titanium niobium oxide (TiNbO₄) (I-4m2, no. 119) / PBE / mean density of states in a window of roughly ±0.2 eV centred on EF: 0.581 states/eV per atom / spin polarization near EF: 73.27 % / maximum spin magnetic moment on a single atom: 0.411 Bohr magnetons
1T-titanium diselenide (P-3m1, no. 164) / PBEsol / mean density of states in a window of roughly ±0.2 eV centred on EF: 0.320 states/eV per atom / mean magnitude of the group velocity on the Fermi surface: 4.283 10⁵ m/s